First-principles data

tetragonal NiCo<sub>3</sub>Al<sub>2</sub> [No. 123] by GGA-PBEsol => net magnetization 0.4 μ_B/atom
VOF [P41212], neutral F vacancy, 24-atom cell, from the pure elements by GGA-PBEsol => ΔE<sub>f</sub> 5.4 eV
tetragonal La<sub>2</sub>IrRhB<sub>2</sub>N<sub>2</sub> [No. 115], (001) surface plane, 15.0 Å film by HSE06 hybrid DFT (remark: doubtful) => work function Φ 1.8 eV
tetragonal LaRu<sub>2</sub>Sb<sub>2</sub> [No. 139] by N12 (remark: doubtful: it includes the strain energy of another functional's geometry) => formation energy -0.6 eV per atom
Sc2IrCoGa4 [Amm2] by PET-OMat-S (machine-learned potential) => V/N 16 A^3/atom
hexagonal MgPbSSe [No. 187] by GGA-PBEsol => effective mass of electrons 0.69 m_e
tetragonal ThCuPO [No. 129], (100) surface plane, 5.8 Å film by GGA-PBEsol => N(E) within ~0.2 eV of E<sub>F</sub> 0.324 states/eV per atom
BiGaO3 [Pmc21], (010) surface, 5.9 Å film by DFT-LDA => calculated smallest direct gap 2.108 eV
Al6Co8GaIn [Fmmm] by GGA-PBEsol => calculated energy band gap 0.0 eV
monoclinic RhAg<sub>2</sub>F<sub>8</sub> [No. 12], (100) surface plane, 4.8 Å film by r2SCAN meta-GGA => net magnetization 0.3 μ_B/atom
Mg3Y3CuZnGa [P3], neutral C interstitial, 27-atom cell, from the pure elements by DFT-LDA (remark: doubtful: it includes the strain energy of another functional's geometry) => ΔE<sub>f</sub> 0.3 eV
Mo3ReS6Se2 [Pmm2], neutral S vacancy (next to 2 Mo and 1 Re), 24-atom cell by rev-vdW-DF2 => N(E) within ~0.4 eV of E<sub>F</sub> 0.208 states/eV per atom
Ti2TaW2Mo4 [C2/m], (001) surface, 13.4 Å film by HSE12s => N(E) within ~0.2 eV of E<sub>F</sub> 0.732 states/eV per atom
rhombohedral Mg<sub>3</sub>Ni<sub>2</sub>In<sub>2</sub> [No. 166], (11-20) surface plane, 11.2 Å film by r2SCAN meta-GGA => surface energy 1.1 J/m^2
cubic MgO [No. 225], substitutional Au impurity at the Mg site (Au<sub>Mg</sub>), 1 in 16 by B1WC (remark: doubtful) => calculated widest band gap in the vicinity of the Fermi level 1.976 eV; vs measured: undoped MgO (rocksalt, Fm-3m): band gap = 7.67 eV (direct)
cubic PdNiIn<sub>2</sub> [No. 225], (110) surface plane, 6.8 Å film by GGA-PBEsol => work function Φ 4.5 eV
cubic BaPdIn [No. 198] by HSE06 hybrid DFT (remark: doubtful: it includes the strain energy of another functional's geometry) => formation energy -0.7 eV per atom
orthorhombic RhIn<sub>5</sub> [No. 51], substitutional Pb impurity at the In site (Pb<sub>In</sub>) (site 2 of 4), 1 in 20 by MS-B86bl => N(E) within ~0.4 eV of E<sub>F</sub> 0.351 states/eV per atom
orthorhombic In<sub>3</sub>GaSe<sub>3</sub>S [No. 26], isolated sheet, 1 layer by HSE06+D3 => calculated smallest direct gap 2.531 eV
trigonal PdAuNiSn<sub>2</sub> [No. 156], (11-20) surface plane, 4.4 Å film by HSE06 hybrid DFT => work function Φ 4.6 eV
trigonal Ni<sub>2</sub>In<sub>3</sub> [No. 164], substitutional Sb impurity at the Ni site (Sb<sub>Ni</sub>), 1 in 12 by DFT-LDA (remark: doubtful: it includes the strain energy of another functional's geometry) => substitutional energy 2.4 eV
orthorhombic VZn<sub>5</sub>Pt<sub>3</sub> [No. 44] by r2SCAN meta-GGA (remark: doubtful: the cell and its end members may not have kept one structure) => VZn<sub>8</sub>–VPt<sub>8</sub> mixing energy (I4/mmm endmembers as reference) -338.3 meV atom⁻¹
BaPd5 [P6/mmm], Cu substituting for Pd (8-fold site), 1 in 30 by GGA-PBEsol => N(E) within ~0.4 eV of E<sub>F</sub> 0.853 states/eV per atom
Pd2P2O7 [C2/c], Ga substituting for Pd (site 2 of 2), 1 in 8 by GGA-PBEsol (remark: doubtful) => calculated widest band gap in the vicinity of the Fermi level 0.753 eV